the reaction CH3CCH* → CH2CCH* + H* on Mo(111) / optB88-vdW//rev-vdW-DF2 (remark: the same calculation in rev-vdW-DF2 missed its lab check) / activation energy (Ea) relative to the adsorbed reactant state: 0.52 eV / transition-state level on the energy profile, with the gas-phase reactant as zero: -2.44 eV
N on O's site in amorphous InGaZnO4 (cooled at 3 K/ps), Fermi level at the conduction band minimum, against ½N2 and ½O2 / DD-PBE0 (remark: a learned potential made the glass; not checked against measurements, and a related check on crystals missed) / site-to-site standard deviation of the formation energy in charge state +1: 0.37 eV / site-to-site standard deviation of the formation energy in charge state -1: 0.28 eV